First-principles data

| Compound | Space group | Functional | Remark | Alloy formation enthalpy from the Fm3̄m parent compounds MgSe and MgS [meV/atom] |
|---|---|---|---|---|
| Mg4Se3S | Pm-3m | AM05 | doubtful: it includes the strain energy of another functional's geometry | 15.29 |